First-principles data

| Crystal | Space group | System | Functional | Result |
|---|---|---|---|---|
| NbPb₂ScO₆ | Amm2 | +1% biaxial strain in the (001) plane | GGA-PBEsol | perpendicular strain ε⊥ along the (001) normal -0.772 % |
| SnGeTe₂ | - | 2D sheet | HSEsol | calculated VBM–CBM gap 1.16 eV |
| AlInO₃ | Imma | - | GGA-PBEsol | polycrystalline shear wave velocity 4.087 km s⁻¹; Debye temperature from elastic constants 628.9 K |
| InGa2N3 | P3m1 | - | GGA-PBE | calculated direct gap Eg,dir 0.363 eV |